DFT results

Zr6GeN2Te (Pmmn) | DFT (PBEsol) | net magnetization 0.00 μB/atom
Ca$_{3}$As$_{2}$S$_{6}$ (P$\bar{1}$, no. 2) | optB86b-vdW | net magnetization 0.00 μB/atom
TiV$_{4}$O$_{12}$ (P2$_{1}$3, no. 198) | r2SCAN+U | net magnetization 0.00 μB/atom
WMo$_{2}$C$_{3}$ (R32, no. 155) | r2SCAN meta-GGA | net magnetization 0.00 μB/atom
TlGd$_{2}$CuO$_{4}$ (P$\bar{3}$m1, no. 164) | r2SCAN+U+rVV10 | net magnetization 0.00 μB/atom
Ni$_{9}$Rh$_{3}$SnSb$_{8}$Te$_{7}$ (P3m1, no. 156) | r2SCAN meta-GGA | net magnetization 0.00 μB/atom
ReTe$_{3}$ (Im$\bar{3}$, no. 204) | r2SCAN+rVV10 | net magnetization 0.00 μB/atom
Ba10CuB5N12 (P42/m) | r2SCAN meta-GGA | net magnetization 0.00 μB/atom
PtZr$_{2}$N$_{2}$ (P$\bar{3}$m1, no. 164) | r2SCAN meta-GGA | net magnetization 0.00 μB/atom
La$_{3}$SnO$_{6}$ (R$\bar{3}$, no. 148) | r2SCAN meta-GGA | net magnetization 0.00 μB/atom
Pr$_{11}$Bi$_{2}$V$_{6}$O$_{28}$(AsO$_{4}$)$_{5}$ (C2, no. 5) | r2SCAN meta-GGA (remark: 4f moments left out) | net magnetization 0.00 μB/atom
Zr$_{3}$Zn$_{3}$N (Fd$\bar{3}$m, no. 227) | r2SCAN meta-GGA | net magnetization 0.00 μB/atom
Ta$_{5}$CN$_{4}$ (R$\bar{3}$m, no. 166) | r2SCAN meta-GGA | net magnetization 0.00 μB/atom
GeSiSb$_{2}$As$_{2}$ (Pbam, no. 55) | r2SCAN meta-GGA | net magnetization 0.00 μB/atom
Sr$_{7}$Cu$_{16}$MgO$_{24}$ (P1, no. 1) | r2SCAN+U | net magnetization 0.00 μB/atom
HfAs$_{2}$O$_{7}$ (C2/c, no. 15) | r2SCAN meta-GGA | net magnetization 0.00 μB/atom